| Crystal | Space group | System | Theory | Remark | Result | observed |
|---|---|---|---|---|---|---|
| parallel bilayer InSe with AbbA BccB stacking | - | at 4 GPa vertical pressure, sites listed from the bottom up, capitals for anions | rev-vdW-DF2 with spin-orbit coupling | not checked against measurements | E_VBM − E_vac (top-side vacuum, k at 0.19 of Γ→K) -5.628 eV; contribution of layer 1 from the bottom to the valence band maximum 52 %; contribution of layer 2 from the bottom to the valence band maximum 48 %; EC(Γ) − E_vac,top -4.877 eV; CBM weight on layer 1 from the bottom 45 %; CBM weight on layer 2 from the bottom 55 % | - |
| hydroxylated α-Al2O3(0001), with 15.3 bridging OH per nm² | - | C atom (in C9H17N2Zr; bonded to H, 2 C and Zr; one of 5 alike) of the adsorbed product of the step O-H* + ZrCp(NMe2)3 → O-Zr(C5H5)(NMe2)2* + HNMe2, coverage 0.73 per nm² | r2SCAN+rVV10 | the product may have lower forms | length of the C–H bond 1.08 angstrom; r(C-C) 1.41 angstrom; length of the C–Zr bond 2.58 angstrom; z − z(top heavy atom of the adsorbate-free surface) 3.0 angstrom | - |
| the reaction SiH3* → SiH2* + H* on Si-terminated NiSi2(111) | - | - | optB88-vdW//rev-vdW-DF2 | not checked against measurements | reaction energy at infinite separation of the adsorbed species 0.12 eV | - |
| baddeleyite-type hafnium dioxide | - | vacancy–In defect pair (VO–InHf), at the O site with 3 Hf neighbors (average distance 2.08 Å), spin moment 0 μB in the -1 charge state and 1 μB in the -2 charge state | HSE06 | such values missed their lab check | structural relaxation energy of the q = -1 state from the atomic positions of the q = -2 state 0.90 eV; Huang–Rhys factor in charge state -1, starting from the geometry of charge state -2 24; effective vibrational quantum ħΩ at charge -1 along the generalized coordinate Q between charge states -1 and -2 30 meV; effective vibrational quantum ħΩ at charge -2 along the generalized coordinate Q between charge states -1 and -2 29 meV | - |
| alpha-MoSi2 | I4/mmm | - | r2SCAN+rVV10//rev-vdW-DF2 in VASP | - | formation energy from the elements -0.49 eV atom⁻¹ | formation enthalpy -134 kJ/mol, or -0.463 eV/atom (298 K) |
| C-doped m-HfO2 (P21/c), 3.12 cat% C | - | stress-free, Hf31CO64 SQS supercell, one configuration | r2SCAN+rVV10 | - | crystal density 9.922 g/cc; ω_eff of the polar phonons 353 1/cm | - |
| cleavage of CCCC* into CCC* and adsorbed carbon on θ-CuAl2(001) terminated by Al | - | - | harmonic transition-state theory on optB88-vdW//rev-vdW-DF2 | the same calculation in rev-vdW-DF2 missed its lab check on barriers; a much lower path may exist | log10(kf/s⁻¹) at 200 °C -0.8; log10(kf/s⁻¹) at 300 °C 1.6; log10(kf/s⁻¹) at 400 °C 3.3 | - |
| zinc-blende GeSi | F-43m | Be on Si's site, ordered model, charge -2, no free-carrier scattering, 1e20 defects/cm³ | PBEsol (partly with r2SCAN force constants) + T-matrix and Boltzmann transport | the same calculation in r2SCAN missed its lab check on dopants that give free carriers; the change in the bonds probably reaches beyond the atoms calculated; the real, disordered material conducts heat much less well | lattice thermal conductivity κL at 200 K 122 W/m-K; lattice thermal conductivity κL at 400 K 63.2 W/m-K; lattice thermal conductivity κL at 600 K 42.0 W/m-K | - |
| W2As3 | C2/m | r2SCAN structure, axes b < c < a | r2SCAN + SOC | - | ρλ (constant λ, from direction-averaged σ) 32.7 ×10⁻¹⁶ Ω m² | - |
| gas-phase reaction BF3(PMe3) → BF3 + PMe3 | - | - | a collision-limit estimate on CCSD(T)//PBE0-D3(BJ) | not checked against measurements; at the collision or kT/h limit | log10 of an upper bound on the high-pressure rate constant in s⁻¹ at 400 °C 13.1 | - |
| aqueous [Zr(C3H2O4)2(H2O)4] | - | square antiprismatic, singlet, ligand bound by 4 carboxyl O; ligand, in any protonation state: malonate | ωB97M-V/SMD//B3LYP-D4 with 12 explicit outer waters | - | total outer-water charge (IAO) 0.21 e | - |
| gaseous Hf(SH)3⁺ | - | singlet, cation of: tris(sulfanyl)hafnium | ωB97X-D3(BJ) | - | zero-point energy correction 0.723 eV; lowest harmonic vibrational frequency 63 1/cm; highest normal-mode frequency (harmonic) 2689 1/cm | - |